{"formula": "beta-gallia", "case": "substitutional Sb impurity at the Ga site, Ga_oct site, q = 0", "xc": "r2SCAN meta-GGA", "on-site force constant of Sb along the softest direction [eV/Å²]": 12.9, "Sb self-force constant in the principal direction of intermediate stiffness [eV/Å²]": 16.2, "maximum principal value of the onsite force-constant tensor Φ_ii of the antimony atom [eV/Å²]": 18.6}
{"formula": "BN", "sg": "F-43m", "case": "Sb on B's site, neutral", "xc": "r2SCAN meta-GGA", "on-site force constant of Sb along the softest direction [eV/Å²]": 34.3, "Sb self-force constant in the principal direction of intermediate stiffness [eV/Å²]": 51.4, "maximum principal value of the onsite force-constant tensor Φ_ii of the antimony atom [eV/Å²]": 51.4}
{"formula": "zinc-blende aluminium phosphide", "sg": "#216", "case": "substitutional Sb impurity at the P site, neutral charge state", "xc": "r2SCAN meta-GGA", "direction-independent on-site spring constant k of antimony [eV/Å²]": 12.3}
{"formula": "zinc-blende GeSi", "case": "substitutional Sb impurity at the Ge site, ordered approximant, net defect charge +1 e", "xc": "HSE06 hybrid DFT", "direction-independent on-site spring constant k of antimony [eV/Å²]": 12.9}
{"formula": "zinc(II) oxide", "case": "substitutional Sb impurity at the Zn site, charge state +3", "xc": "r2SCAN meta-GGA", "on-site force constant of Sb along the softest direction [eV/Å²]": 32.8, "Sb self-force constant in the principal direction of intermediate stiffness [eV/Å²]": 39.3, "maximum principal value of the onsite force-constant tensor Φ_ii of the antimony atom [eV/Å²]": 39.3}
{"formula": "zinc-blende GaAs", "sg": "F-43m", "case": "Sb on Ga's site, charge +2", "xc": "r2SCAN meta-GGA", "direction-independent on-site spring constant k of antimony [eV/Å²]": 11.5}
{"formula": "indium gallium zinc oxide", "sg": "#160", "case": "substitutional Sb impurity at the Ga site, ordered approximant, net defect charge +2 e", "xc": "r2SCAN meta-GGA", "direction-independent on-site spring constant k of antimony [eV/Å²]": 40.7}
{"formula": "beta-silicon nitride", "case": "substitutional Sb impurity at the Si site, charge state +1", "xc": "r2SCAN meta-GGA", "on-site force constant of Sb along the softest direction [eV/Å²]": 33.7, "Sb self-force constant in the principal direction of intermediate stiffness [eV/Å²]": 40.5, "maximum principal value of the onsite force-constant tensor Φ_ii of the antimony atom [eV/Å²]": 45.2}